DFT (r2SCAN) predicts that wurtz-stannite ZnAg2SiS4 has a dNN(Si–S) of 2.12 angstrom, a dNN(Zn–S) of 2.31 angstrom and a dNN(Ag–S) of 2.52 angstrom. r2SCAN and HSE06 predicts that cubic Bi5Gd3O12 in No. 217 has an εs of 18.4. r2SCAN+U predicts that tetragonal ScGeMoO6 in No. 102 (remark: without LO-TO splitting) has a highest Γ-point phonon frequency of 819 cm^-1. DFT (r2SCAN) predicts that Na2BaMg(PO4)2 in P-3 has a root-mean-square displacement of Na along one axis at 0 K of 0.068 angstrom, a root-mean-square displacement of Ba along one axis at 0 K of 0.038 angstrom, a root-mean-square displacement of Mg along one axis at 0 K of 0.050 angstrom, a root-mean-square displacement of P along one axis at 0 K of 0.040 angstrom and a root-mean-square displacement of O along one axis at 0 K of 0.061 angstrom.